r²SCAN shifted to the HSE06 gap predicts that ZnGa2Se2S2 (C2) has an index of refraction along b at a wavelength of 589 nm of 2.59, a refractive index at 589 nm normal to the bc plane of 2.60 and a real part of the refractive index for E ∥ c at 589 nm of 2.61.

DFT-r2SCAN gives CrPd4Au3 (Pmma) a ΔE_f of -0.12 eV per atom.